SevenNet-0 (machine-learned potential) run on BiInO2Te (I4mm, no. 107) finished: energy of formation = -1.0 eV/atom
LDA run on PdPt3 (R-3m) (remark: doubtful: it includes the strain energy of another functional's geometry) finished: energy of formation = 0.0 eV/atom
PBE run on HfCrN2 (P-6m2) finished: energy of formation = -0.8 eV/atom
PBE run on CeCuBi (F-43m, no. 216) finished: energy of formation = -0.4 eV/atom
PET-MAD-S 1.6 (machine-learned potential) run on η2-AlCu (C2/m, no. 12) finished: energy of formation = -0.2 eV/atom; vs measured: formation enthalpy -9.8 kcal/mol (298 K)
PBE run on SnSiC2 (P3m1) finished: energy of formation = 0.4 eV/atom
LDA run on rock-salt GaTe (Fm-3m) (remark: doubtful: it includes the strain energy of another functional's geometry) finished: energy of formation = -0.2 eV/atom; vs measured: GaTe (C2/m): formation enthalpy -78 kJ/mol (298 K, calorimetry)
PBEsol run on Ba2SiMnS6 (P-3m1, no. 164) finished: energy of formation = -1.2 eV/atom